Computed values

r2SCAN ΔSCF on r2SCAN+rVV10 geometries run on pristine molybdenum (110) substrate, surface Mo atom (bonded to 10 Mo, and to O of the adsorbate; 0.1 Å above the adsorbate-free surface's top heavy atom) beside intact adsorbed NO, adsorbate coverage of 0.89 per nm² finished: Mo 3d5/2 binding energy (referenced to the Fermi level, calibrated to one measured line) = 227.83 eV, ΔBE(Mo 3d5/2) vs. the substrate peak = -0.07 eV, Mo 3d5/2 BE shift from the substrate line (initial-state part only) = 0.08 eV, final-state contribution to the Mo 3d5/2 core-level shift relative to the substrate peak = -0.15 eV